Calculated properties

compound; symmetry; case; method; result
CdGeBr2Cl4; -; freestanding sheet; DFT (PBE); electron band mass 2.31 mₑ
hexagonal PtAu; #187; (11-20) surface, 7.0 Å film; DFT (PBEsol); specific surface energy 1.69 J/m2
hexagonal MgAuGa; #189; In_Au (next to 6 Ga and 3 Mg), 16.7% In; DFT-LDA; density of states within about 0.4 eV of the Fermi energy 0.341 states/eV per atom
trigonal Ti3CN2; #164; C_i^{0}, 24-atom cell, from the pure elements; DFT (PBEsol); ΔE_f 5.82 eV